First-principles data

zinc-blende GaAs (space group F-43m), As on Ga's site next to Be on Ga's site, charge 0, spin 1/2, about Cs symmetry, nucleus: As with 1 Be at 2.29 Å, 2 Ga at 2.47 Å and 1 As at 2.54 Å, 4.31 Å from the atom with the most spin; DFT-HSE06 (remark: the isotropic part lacks core polarization; in a test radical the isotropic part was over 25% off the all-electron value); arsenic-75 hyperfine tensor eigenvalue with the smallest absolute value 31.6 MHz; arsenic-75 hyperfine tensor eigenvalue with the middle absolute value 34.2 MHz; ⁷⁵As hyperfine principal component Azz (largest in magnitude) 222 MHz